Calculated properties

At the r2SCAN+U level, Ca4VF10 (space group C2/m) (temp. 300 K) shows a median free path ℓ of the phonons that carry heat of 8.6 nm, a median vg (heat carriers) of 3.5 km s⁻¹ and a median lifetime of the phonons responsible for heat conduction of 2.3 ps.
At the DFT-r2SCAN level, Ti2C (space group Fd-3m) (at 300 K) shows a median free path ℓ of the phonons that carry heat of 160 nm, a median vg (heat carriers) of 4.5 km s⁻¹ and a median lifetime of the phonons responsible for heat conduction of 35 ps.
At the DFT-r2SCAN level, LiCaAs (space group Pnma) (temp. 300 K) shows a median free path ℓ of the phonons that carry heat of 24 nm, a median vg (heat carriers) of 2.8 km s⁻¹ and a median lifetime of the phonons responsible for heat conduction of 9.0 ps.
According to r2SCAN+U, LuV2O6 (space group P-1) (temp. 300 K) has a median free path ℓ of the phonons that carry heat of 41 nm, a median vg (heat carriers) of 2.8 km s⁻¹ and a median lifetime of the phonons responsible for heat conduction of 13 ps.
According to r2SCAN+U, GaVO3 (space group Cmcm) (temp. 600 K) has a median free path ℓ of the phonons that carry heat of 13 nm, a median vg (heat carriers) of 4.0 km s⁻¹ and a median lifetime of the phonons responsible for heat conduction of 3.2 ps.
At the DFT-r2SCAN level, PtSnS (space group Pca21) (temp. 600 K) shows a median free path ℓ of the phonons that carry heat of 53 nm, a median vg (heat carriers) of 2.3 km s⁻¹ and a median lifetime of the phonons responsible for heat conduction of 19 ps.
At the DFT-r2SCAN level, CaMg4S5 (space group C2/m) (at 300 K) shows a median free path ℓ of the phonons that carry heat of 14 nm, a median vg (heat carriers) of 3.6 km s⁻¹ and a median lifetime of the phonons responsible for heat conduction of 3.9 ps.
According to DFT-r2SCAN, LiCo5S8 (space group F-43m) (temp. 300 K) has a median free path ℓ of the phonons that carry heat of 160 nm, a median vg (heat carriers) of 3.1 km s⁻¹ and a median lifetime of the phonons responsible for heat conduction of 37 ps.
At the DFT-r2SCAN level, KCrSnS4 (space group Pm) (temp. 300 K) shows a median free path ℓ of the phonons that carry heat of 30 nm, a median vg (heat carriers) of 2.9 km s⁻¹ and a median lifetime of the phonons responsible for heat conduction of 9.4 ps.
According to DFT-r2SCAN, spinel Co2MnS4 (temp. 600 K) has a median free path ℓ of the phonons that carry heat of 50 nm, a median vg (heat carriers) of 3.2 km s⁻¹ and a median lifetime of the phonons responsible for heat conduction of 15 ps.
According to DFT-r2SCAN, SrCaAl4O8 (space group Imm2) (temp. 300 K) has a median free path ℓ of the phonons that carry heat of 15 nm, a median vg (heat carriers) of 3.0 km s⁻¹ and a median lifetime of the phonons responsible for heat conduction of 4.7 ps.
According to DFT-r2SCAN, ordered GaSb0.5P0.5 (space group I-42d) (temp. 600 K) has a median free path ℓ of the phonons that carry heat of 140 nm, a median vg (heat carriers) of 2.4 km s⁻¹ and a median lifetime of the phonons responsible for heat conduction of 53 ps.